{"compound": "amorphous SiO2 surface with an OH density of 4.1 nm⁻²", "system": "etch step (*O)2Si(OH)2 + HCl(g) → (*O)SiCl(OH)2 + *OH (HCl breaking the Si-O back bond), 1.45 nm² cell, Si site starting with 1.60, 1.63, 1.64 and 1.64 Å bonds to O", "method": "RPBE//r2SCAN+rVV10", "remark": "r2SCAN+rVV10 missed its lab check on barriers; one patch of a glass that a learned potential made; one site of one small amorphous model; the surface is metastable, as it has a lower form", "activation barrier (from the adsorbed state) [eV]": 1.34, "transition-state energy (relative to the separated reactants) [eV]": 1.49, "reverse barrier [eV]": 1.51, "overall barrier (largest rise from any state to a later one) [eV]": 1.49}
{"compound": "clean Si(001)-(2×1) with rebonded SB steps", "system": "reaction BH3(g) → BH2* + H* (dissociative adsorption) at the two atoms of the upper terrace's last dimer (bare Si and bare Si), surface supercell of 4.73 nm²", "method": "RPBE//r2SCAN+rVV10", "remark": "r2SCAN+rVV10 missed its lab check on barriers; the steps were kept buckled, though a level form with spins is lower in some methods", "activation barrier (from the adsorbed state) [eV]": 0.10, "transition-state energy (relative to the separated reactants) [eV]": -1.55, "reverse barrier [eV]": 0.03}